(100) HfF₄, reaction Hf* + 4 F* + 2 CH3SH(g) → Hf vacancy + HfF2(SCH3)2(g) + 2 HF(g) at a top Hf atom (originally bonded to 6 F), A = 1.52 nm² per surface cell
functional: ωB97M-V//r2SCAN+rVV10
remark: r2SCAN+rVV10 missed its lab check on which materials etch
energy change of the overall reaction per etched atom: 5.56 eV

otherwise H-covered Si(001)-2×1, with its top two layers of Ge, reaction B2H6(g) → BH3* + BH3(g) (dissociative adsorption) at the two atoms of one dimer (bare Ge and bare Ge), lateral cell area of 2.36 nm²
functional: r2SCAN+rVV10
ZPE contribution to the adsorption energy of the precursor state before reaction: 0.02 eV
zero-point correction to ΔE_rxn, from the separated reactants to the separated products: -0.20 eV

bare Mo(110) substrate, ordered monolayer of the thiol C4H10S (R-SH → RS* + ½ H2, R = butyl), grafting density 3.58 molecules/nm², 1 per simulation cell
functional: r2SCAN+rVV10 on rev-vdW-DF2 geometries
remark: not checked against measurements
grafting energy per molecule from the vapour onto the ungrafted surface (favourable when negative): -2.95 eV
φ (uncoated substrate): 4.76 eV

Zr (P63/mmc), Bi on Zr's site at the I2 stacking fault on (0001)
functional: r²SCAN
remark: not checked against measurements
segregation energy at the site closest to the fault plane (negative = bound): -0.486 eV

O at the Σ3(112)[11̄0] symmetric tilt GB in fcc Rh, 1.41 solute atoms/nm²
functional: r²SCAN
remark: this method missed its lab check
solute segregation energy from its most stable site in bulk Rh to the most favourable segregation site (negative for exothermic segregation): -1.00 eV

pre-reactive complex for the protonolysis reaction AlH(CH₃)₂ + N₂H₄ → AlH(NH₂NH)(CH₃) + CH₄ in the gas phase, spin singlet
functional: PW6B95-D3(BJ)//ωB97X-D3(BJ)
remark: not checked against measurements
relative enthalpy ΔH at 298 K (isolated reactants taken as zero): -107.7 kJ mol⁻¹

clean Cu₂O(111) surface, Cl atom (bonded to Cu of the surface) of the adsorbed product of the step HfCl4 → HfCl3* + Cl*, adsorption density 0.81 nm⁻²
functional: r2SCAN ΔSCF on r2SCAN+rVV10 geometries
remark: its lab check passed, but had no case like this; another termination may be more stable; the surface is metastable, as it has a lower form; the product may have lower forms; less sure, as electrons probably drifted into a level that the hole pulls down
Cl 2p3/2 XPS peak position on a binding-energy scale zeroed at the adsorbate-free surface's vacuum level and calibrated with one measured line: 202.44 eV

Al₂Ge₂Y (No. 164), crystal structure from r2SCAN
functional: r2SCAN + spin-orbit coupling + Boltzmann transport with a constant mean free path
remark: the same calculation in r2SCAN missed its lab check; so anisotropic that a polycrystal's value can lie far from the mean
apparent charge-carrier density from the modulus of the mean Hall constant at 295 K: 1.16 ×10²² cm⁻³
295 K Hall mobility per nm of MFP: 2.98 cm²/Vs

glassy In₂O₃, O atom (bonded to 4 In; 3.01 Å from the defect) at an O vacancy holding two H (charge +2; as one H on metal and a hydroxyl; the missing O was bonded to 4 In; nearest metals In at 2.1 Å, In at 2.5 Å, In at 2.8 Å, In at 2.9 Å and In at 3.5 Å)
functional: HSE06 on r2SCAN geometries
remark: such values missed their lab check; a learned potential made the glass
NQCC C_Q for ¹⁷O: 1.00 MHz

zincblende boron phosphide, Coᵢ center
functional: HSE06
remark: a lower state may be missing; less sure for a partly filled d or f shell; this method missed its lab check
(+/0) defect level above the top of the valence band: 1.16 eV
(+/0) defect level below the bottom of the conduction band: 0.80 eV

magnesium and tin co-doped AlN, rocksalt phase, at 12.5% and 12.5% of the cation sites, respectively, 0 GPa, Al₃₆Mg₆Sn₆N₄₈ quasirandom supercell, single configuration
functional: HSE06 on r2SCAN+rVV10 geometries
remark: not checked against measurements
valence-band maximum relative to that of the wurtzite phase, aligned at the anions: -0.17 eV
ΔEc relative to wurtzite (anion-aligned): 1.38 eV

rock salt AlN with Ca on 16.7% of the cation sites and Hf on 16.7% of the cation sites, stress-free, one quasi-random Al32Ca8Hf8N48 cell
functional: r2SCAN+rVV10
N effective coordination number: 4.9
mean bond length at N sites: 2.081 Å

clean TiN(100) surface, reaction SiMe2(nBu)(NMe2) → C8H20NSi* + H* (by C-H scission, with the H going to the surface's N; SiMe2(nBu)(NMe2) = butyl(dimethylamino)dimethylsilane), A = 1.16 nm², P = 10 Pa
functional: transition-state theory on optB88-vdW//r2SCAN+rVV10
remark: r2SCAN+rVV10 missed its lab check on sticking probabilities; crowded by its periodic images; the product can fall back, so it assumes a further step that takes 1 s; with estimated vibrations
log10(r_net / s⁻¹) per site at 150 °C, competing reactions neglected: -10.7
log10(r_net / s⁻¹) per site at 250 °C, competing reactions neglected: -11.3
log10(r_net / s⁻¹) per site at 350 °C, competing reactions neglected: -12.3
log10(r_net / s⁻¹) per site at 450 °C, competing reactions neglected: -13.0

Sr2PbGe2 (Cmmm), r2SCAN structure, axes a < c < b
functional: LAK
G/A (ballistic) across (111): 0.357 ×10¹⁵ S/m²

diamond cubic Si (Fd-3m), Zn on Si's site, charge -1, spin 1/2, about Cs symmetry, nucleus: Si with 4 Si at 2.36 Å, 7.73 Å from the atom with the most spin, mean of 2 alike
functional: r2SCAN on HSE06 geometries
remark: the isotropic part lacks core polarization
isotropic ²⁹Si hyperfine parameter A_iso: -6.55 MHz
A_dip(²⁹Si) (A∥ = A_iso + 2A_dip): -1.76 MHz

hexagonal gallium nitride, Ti_Ga center
functional: r²SCAN
shortest Ti–N bond length, q = +1: 1.94 Å
Ti dopant offset from the lattice site at q = +1: 0.03 Å
shortest Ti–N bond length, q = 0: 1.97 Å
Ti dopant offset from the lattice site at q = 0: 0.07 Å

substrate-free ZrO₂ film 5 cation layers thick, cut parallel to the (111) plane of the monoclinic P21/c crystal, after adsorption of 2 H₂O per 49 Å² on each of the two surfaces
functional: r2SCAN+rVV10
remark: not checked against measurements; sensitive to the arrangement of H; the k-mesh can miss a band edge
average ionization potential of the two surfaces: 6.84 eV
EA (average of both surfaces): 2.55 eV
theoretical energy gap (counting any surface states): 4.29 eV

TaZn₂ (No. 194), crystal structure from r2SCAN
functional: LAK
G/A (ballistic) across (0001): 0.331 ×10¹⁵ S/m²
G/A (ballistic) across (101̄0): 0.260 ×10¹⁵ S/m²
G/A (ballistic) across (112̄0): 0.254 ×10¹⁵ S/m²
G/A (ballistic) across (101̄1): 0.279 ×10¹⁵ S/m²

Rh adatom on free-standing 1H-TaS₂ monolayer with a Ta monovacancy
functional: RPBE on rev-vdW-DF2 geometries
remark: the same calculation in r2SCAN+rVV10 missed its lab check
binding energy at the global-minimum site with respect to the free atom, positive if bound: 9.02 eV
energy at the top of the pass-through barrier, relative to the atom far from the sheet: -5.25 eV
relative energy of the deepest site (zero: adatom on pristine sheet): -5.52 eV
energy at the through-sheet saddle point with respect to an adatom on the defect-free sheet: -1.75 eV

the gas-phase reaction CoCp2 + Si(OH)4 → Co(OSi(OH)3)Cp + CpH, second reactant: a molecular model of a silanol, in a model with no Si-H; surface modeled: silica
functional: PW6B95-D3(BJ)//ωB97X-D3(BJ)
remark: not checked against measurements; the saddle lies below the separated products
quartet-path enthalpy barrier at 298 K measured from the separated reactants: 61.9 kJ mol⁻¹

amorphous 2:1:2 indium-gallium-zinc oxide, Zn atom (bonded to 3 O; to 4 O without the defect; 2.40 Å from the defect) at interstitial H (charge -1; as a hydroxyl; nearest metals Zn at 2.3 Å, Zn at 2.4 Å, In at 2.5 Å, In at 2.7 Å and In at 3.3 Å)
functional: r²SCAN
remark: such values missed their lab check; a learned potential made the glass; metals trap two of the electrons, and in HSE06 such forms are almost never as stable as charge +1; includes a lasting rearrangement of the glass
⁶⁷Zn C_Q: 55.3 MHz
asymmetry ηQ of the quadrupole coupling tensor: 0.29

tausonite (STO), Ni_Ti center, μi = μi(pure element) for every species
functional: rev-vdW-DF2 with HSE06 band edges
remark: not checked against measurements
energy of defect formation with the Fermi level at the gap centre: 7.92 eV
most stable charge state with the Fermi level at midgap: -2 e

the reaction Ni(CH2CHCH2)(Cp)* → Ni(CH2CHCH2)* + (Cp)* on Ni/Si-terminated NiSi(111) precovered with 13.0 Si per nm², 1.16 nm² cell
functional: RPBE//rev-vdW-DF2
remark: DFT didn't follow the whole path; the reactant is unbound in this method, so this means little
activation energy from the adsorbed reactant: 0.83 eV

perovskite BaTiO3 with 3 Hf for Ti in 8 formula units, one quasi-random cell, stress-free, space group Cm, pseudocubic axes a ≤ b ≤ c, single domain at 0 K and fixed strain
functional: r2SCAN+rVV10 with PBEsol's Born charges and ε∞
remark: this method missed its lab check; the cell is polar, so this may be a frozen ferroelectric's response
large-signal permittivity along a over ±1 MV/cm: 43.7
dielectric polarisation induced along a by a 1 MV cm⁻¹ field in the lower-permittivity sense: 3.68 μC/cm²
dielectric energy density under 1 MV/cm applied in the less polarizable sense along a: 1.82 J/cm³
P_ind at 1 MV/cm along the more polarizable of +a and −a: 3.88 μC/cm²
energy-storage density W at E = 1 MV/cm (E ∥ a, softer sense): 1.96 J/cm³